First-principles data

When the reaction O-H* + SiPh(OMe)3 → O-SiPh(OMe)2* + MeOH (first ligand exchange) on hydroxylated monoclinic HfO2(-111) with 2.3×10¹⁴ cm⁻² terminal and 2.3×10¹⁴ cm⁻² bridging OH groups (1.31 nm² cell) is calculated with r2SCAN+rVV10 (remark: this method missed its lab check on barriers; a higher saddle may lie on the way; the saddle covers only a later part of the step; the saddle covers only part of the step), the reverse activation energy from the adsorbed products is 1.51 eV.

We ran ωB97M-V/SMD//B3LYP-D4 on the HF-promoted hydrolytic cleavage of the Ge–F bond in the [GeF4-F]⁻ anion in water (3 further explicit waters, etchant at 1 mol/L, associative path) (remark: this method missed its lab check; the change with temperature is unreliable) and found that its largest free energy barrier at 80 °C measured from the reactants or any preceding on- or off-pathway minimum is 74.2 kJ mol⁻¹ and its log10 of the Eyring rate constant per bond (s⁻¹) at 80 °C and 1 M etchant is 1.9.